[DD-PBE0 on HSE06 geometries] cubic yttrium oxide (Ia-3), defect pair of an interstitial H atom and an interstitial H atom (H_i–H_i), charge +1, spin 1/2, about C1 symmetry, nucleus: O with 4 Y at 2.21 to 2.33 Å, 2.55 Å from the atom with the most spin (remark: this charge is never the stable one): Fermi contact hyperfine coupling a_iso of ¹⁷O = -11.8 MHz, A_dip(¹⁷O) (A∥ = A_iso + 2A_dip) = -8.60 MHz, ¹⁷O quadrupolar coupling constant C_Q = -0.81 MHz, local spin population from Voronoi analysis = 0.048 electrons
[r2SCAN on HSE06 geometries] tetragonal strontium titanate, Ir on the Ti site (Ir_Ti), charge +2, spin 3/2, about C1 symmetry, nucleus: O with 1 Ir at 1.89 Å, 1 Ti at 2.13 Å and 2 Sr at 2.72 to 2.76 Å, 1.89 Å from the atom with the most spin (remark: some of the distortion may be the host's own; in a test radical the isotropic part was over 25% off the all-electron value): Fermi contact hyperfine coupling a_iso of ¹⁷O = -9.03 MHz, A_dip(¹⁷O) (A∥ = A_iso + 2A_dip) = 6.27 MHz
[HSE] monoclinic zirconia, defect pair of Sc on the Zr site and Al on the Zr site (Sc_Zr–Al_Zr), charge -1, spin 1/2, about C1 symmetry, nucleus: O with 1 Al at 2.05 Å, 1 Zr at 2.31 Å and 1 Sc at 2.37 Å, with the most spin (remark: this charge is never the stable one): Fermi contact hyperfine coupling a_iso of ¹⁷O = -48.8 MHz, A_dip(¹⁷O) (A∥ = A_iso + 2A_dip) = -131 MHz, ¹⁷O quadrupolar coupling constant C_Q = -15.1 MHz, EFG asymmetry (V_xx − V_yy)/V_zz = 0.27, local spin population from Voronoi analysis = 0.905 electrons, s contribution to the site's PAW-sphere spin magnetisation = 0.013 electrons
[DD-PBE0 on HSE06 geometries] Si2N2O (Cmc21), Al on Si's site next to B on Si's site, charge 0, spin 1, about C1 symmetry, nucleus: O with 1 B at 1.44 Å and 1 Si at 1.63 Å, 2.42 Å from the atom with the most spin: Fermi contact hyperfine coupling a_iso of ¹⁷O = -17.5 MHz, A_dip(¹⁷O) (A∥ = A_iso + 2A_dip) = 3.03 MHz, ¹⁷O quadrupolar coupling constant C_Q = -6.90 MHz, local spin population from Voronoi analysis = 0.066 electrons
[r2SCAN on HSE06 geometries] m-hafnium oxide, defect pair of Lu on the Hf site and Lu on the Hf site (Lu_Hf–Lu_Hf), charge -1, spin 1/2, about C1 symmetry, nucleus: O with 1 Hf at 2.10 Å and 2 Lu at 2.23 to 2.30 Å, with the most spin (remark: this charge is never the stable one; in a test radical the isotropic part was over 25% off the all-electron value): Fermi contact hyperfine coupling a_iso of ¹⁷O = -81.0 MHz, A_dip(¹⁷O) (A∥ = A_iso + 2A_dip) = -104 MHz
[r2SCAN on HSE06 geometries] beta-Ga2O3 (C2/m), Fe on Ga's site next to Li on Ga's site, charge -2, spin 5/2, on the Ga site with 6 O at a mean 2.00 Å and the Ga site with 6 O at a mean 2.00 Å, about C1 symmetry, nucleus: O with 3 Ga at 1.85 to 2.11 Å and 1 Fe at 2.08 Å, 2.08 Å from the atom with the most spin (remark: in a test radical the isotropic part was over 25% off the all-electron value): Fermi contact hyperfine coupling a_iso of ¹⁷O = -11.3 MHz, A_dip(¹⁷O) (A∥ = A_iso + 2A_dip) = -3.08 MHz
[PBEsol on HSE06 geometries] alpha-alumina, defect pair of Mg on the Al site and F on the O site (Mg_Al–F_O), charge -1, spin 1/2, about C1 symmetry, nucleus: O with 4 Al at 1.85 to 1.98 Å, 1.87 Å from the atom with the most spin (remark: this charge is never the stable one): Fermi contact hyperfine coupling a_iso of ¹⁷O = -100 MHz, A_dip(¹⁷O) (A∥ = A_iso + 2A_dip) = -4.23 MHz, ¹⁷O quadrupolar coupling constant C_Q = 2.13 MHz, local spin population from Voronoi analysis = 0.055 electrons
[PBEsol on HSE06 geometries] ordered Hf0.5Zr0.5O2 (Pc), defect pair of Ta on the Hf site and Al on the Hf site (Ta_Hf–Al_Hf), polar orthorhombic phase, Hf and Zr in alternate (001) planes, charge -1, spin 1/2, about C1 symmetry, nucleus: O with 1 Al at 2.05 Å, 2 Zr at 2.15 to 2.31 Å and 1 Ta at 2.26 Å, 2.26 Å from the atom with the most spin: Fermi contact hyperfine coupling a_iso of ¹⁷O = 0.79 MHz, A_dip(¹⁷O) (A∥ = A_iso + 2A_dip) = -3.80 MHz, ¹⁷O quadrupolar coupling constant C_Q = -1.19 MHz, local spin population from Voronoi analysis = 0.038 electrons